r²SCAN with semicore states predicts that an O atom (bonded to 1 Ga and 2 Zn at 1.86 to 1.95 Å) in amorphous InGaZnO4 of low density (5.24 g/cm³) (defect-free, quenched sample 2) (remark: such values missed their lab check; a learned potential made the glass) has a nuclear quadrupole coupling constant C_Q of ¹⁷O of -3.36 MHz.